Crystal & Symmetry & Functional & Result & measured \\
\hline
fluorite CaF2 & - & HSE06 & theoretical VBM–CBM gap 9.45 eV & band gap = 12.0 eV (approximate value) \\
BaAg2GaGe (barium silver gallium germanide) & I4mm, no. 107 & MACE-MPA-0 (machine-learned potential) & elastic stiffness constant C44 30.29 GPa; Poisson's ratio (Voigt–Reuss–Hill average) 0.303; polycrystalline P-wave velocity 3.454 km/s; transverse acoustic velocity v_T in polycrystalline form 1.836 km/s; Debye characteristic temperature from elastic data 212.4 K & - \\